Compound	Space group	System	Theory	Remark	Result
RbGaCuAs2	P-4m2	at 6 GPa	GGA-PBE	doubtful	density of states within about 0.2 eV of the Fermi level 0.202 states/eV per atom
1T-NiTe2	-	-2% biaxial strain in the (0001) plane	PBE+D3(BJ)	doubtful: the average over energy may be far from the value at the Fermi level itself, and can even change the other way	density of states within about 0.2 eV of the Fermi level 0.552 states/eV per atom
Nb3Co3SnGeSi2	Pm	-	r²SCAN	-	density of states within about 0.2 eV of the Fermi level 0.774 states/eV per atom
WVSeTe3	P3m1	on the lattice of WMoSeTe3	LDA	doubtful	density of states within about 0.2 eV of the Fermi level 0.401 states/eV per atom; spin polarisation near the Fermi level -28.03 %